With PBEsol, we obtain for the (110) tetragonal TaCo<sub>4</sub>Al<sub>5</sub> surface [P4/mmm, no. 123] (4.0 Å thick) an electron work function of 4.67 eV. With HSE06, we obtain for vanadium substituting for Cr in C11b Cr<sub>2</sub>Al [I4/mmm, no. 139] (1 out of 18) a near-Fermi-level density of states (DOS, window half-width ≈ 0.4 eV) of 0.470 states/eV per atom. Calculations on monoclinic Sc<sub>6</sub>SiGe<sub>2</sub>Br<sub>6</sub> [C2/m, no. 12] with rev-vdW-DF2 yield a near-Fermi-level density of states (DOS, window half-width ≈ 0.4 eV) of 0.231 states/eV per atom and a mixing energy relative to Sc<sub>2</sub>GeBr<sub>2</sub> and Sc<sub>2</sub>SiBr<sub>2</sub> in the R-3m structure of 0.346 meV/atom. Calculations on Se substituting for As in monoclinic Sr<sub>3</sub>As<sub>2</sub> [C2/m, no. 12] (1 out of 14) with HSE06 (remark: doubtful) yield a total spin moment per cell of 1 Bohr magnetons.